{"compound": "H_i close to the Si(111)–SiO2 boundary", "system": "9.0 Å into Si, measured from interface 2, 2 Si bonds (q = +1), 1 Si bonds (q = -1)", "method": "hybrid DFT (HSE06)", "remark": "one site in one model; this method missed its lab check", "energy of the +1/-1 charge transition level above the valence-band maximum of silicon [eV]": 0.81, "E_CBM(Si) − ε(+1/-1) [eV]": 0.32, "thermodynamic charge-state transition energy (+1/-1) measured from the valence band top of amorphous SiO2 [eV]": 4.46, "conduction band minimum of amorphous SiO2 minus the (+1/-1) charge transition level [eV]": 3.02}